fcc Rh Σ27 (1 -4 1)/(-11 -4 5) asymmetric grain boundary (θ = 35.4°) with interstitial C, site ranked 92 of 129 from the most stable by a learned potential, 1.09 solute atoms per nm² / r2SCAN + Landauer transport (remark: this method missed its lab check on pure metals' clean boundaries) / increase in resistance-area product over the clean boundary: 0.029 fΩ m² / RA product: 0.474 fΩ m² / mean probability of electron backscattering into the (1 -4 1) grain for incidence from that grain: 52.9 % / mean probability of electron backscattering into the (-11 -4 5) grain for incidence from that grain: 52.6 % / Landauer conductance divided by cross-sectional area: 1.112 ×10¹⁵ S/m²
B at the (21-31) twin boundary in hcp Ru, interstitial, 3.21 solute atoms per nm² / r2SCAN + Landauer transport (remark: this method missed its lab check on pure metals' clean boundaries; may not be converged) / increase in resistance-area product over the clean boundary: -0.025 fΩ m² / RA product: 0.743 fΩ m² / R̄: 52.9 % / Landauer conductance divided by cross-sectional area: 0.7129 ×10¹⁵ S/m²
Ru at the Σ3 (112)[1-10] symmetric tilt grain boundary (coherent twin) in bcc Mo, substituting for Mo, 2.74 solute atoms per nm² / PBEsol + Landauer transport (remark: the same calculation in r2SCAN missed its lab check on pure metals' clean boundaries; may not be converged) / increase in resistance-area product over the clean boundary: 0.012 fΩ m² / RA product: 0.661 fΩ m² / R̄: 45.0 % / Landauer conductance divided by cross-sectional area: 0.6811 ×10¹⁵ S/m²
C at the Σ9 (221)[1-10] symmetric tilt grain boundary in fcc Cu, interstitial, 5.21 solute atoms per nm² / PBEsol + Landauer transport (remark: the same calculation in r2SCAN missed its lab check on pure metals' clean boundaries) / increase in resistance-area product over the clean boundary: 0.248 fΩ m² / RA product: 0.494 fΩ m² / R̄: 36.0 % / Landauer conductance divided by cross-sectional area: 0.7292 ×10¹⁵ S/m²
Al substituting for Ni at the Σ9 (221)[1-10] symmetric tilt grain boundary in CsCl-type NiAl, 1.35 solute atoms per nm² / r2SCAN + Landauer transport (remark: this method missed its lab check on pure metals' clean boundaries; a lower structure may exist; may not be converged) / increase in resistance-area product over the clean boundary: -0.040 fΩ m² / RA product: 1.08 fΩ m² / R̄: 53.3 % / Landauer conductance divided by cross-sectional area: 0.4952 ×10¹⁵ S/m²
Ti impurity in the coherent twin boundary (Σ3 [1-10](111) symmetric tilt) of FCC Ir, substituting for Ir, 3.12 solute atoms per nm² / LAK + Landauer transport (remark: the same calculation in r2SCAN missed its lab check on pure metals' clean boundaries; may not be converged) / increase in resistance-area product over the clean boundary: 0.261 fΩ m² / RA product: 0.361 fΩ m² / R̄: 40.1 % / Landauer conductance divided by cross-sectional area: 1.111 ×10¹⁵ S/m²
interstitial O at the Σ11 (113)[1-10] symmetric tilt grain boundary in L12 Al3Sc, 1.81 solute atoms per nm² / PBEsol + Landauer transport (remark: the same calculation in r2SCAN missed its lab check on pure metals' clean boundaries; may not be converged) / increase in resistance-area product over the clean boundary: -0.030 fΩ m² / RA product: 1.68 fΩ m² / R̄: 49.1 % / Landauer conductance divided by cross-sectional area: 0.2926 ×10¹⁵ S/m²
Al-on-Ru substitutional defect at a CsCl-type RuAl Σ5 (310)[001] symmetric tilt CSL boundary, 3.55 solute atoms per nm² / r2SCAN + Landauer transport (remark: this method missed its lab check on pure metals' clean boundaries; may not be converged) / increase in resistance-area product over the clean boundary: -0.090 fΩ m² / RA product: 2.30 fΩ m² / R̄: 75.0 % / Landauer conductance divided by cross-sectional area: 0.3262 ×10¹⁵ S/m²